Computed values

formula; system; functional; remark; result
sinoite (disilicon dinitride oxide); Coᵢ defect; r2SCAN; a lower state may be missing; "number of unpaired electrons in the +2 charge state 3; number of unpaired electrons in the +1 charge state 2; number of unpaired electrons in the 0 charge state 1; number of unpaired electrons in the -2 charge state 1; number of unpaired electrons in the -3 charge state 0.0; μ_Co in the PAW sphere at defect charge state q = +2 2.65 Bohr magnetons"
β-carborundum; Y_C defect; r2SCAN; the spin is unsure; "number of unpaired electrons in the +4 charge state 1; number of unpaired electrons in the +3 charge state 0.0; number of unpaired electrons in the +2 charge state 1; number of unpaired electrons in the 0 charge state 1; μ_Y in the PAW sphere at defect charge state q = +4 0.13 Bohr magnetons; μ_Y in the PAW sphere at defect charge state q = +2 0.30 Bohr magnetons"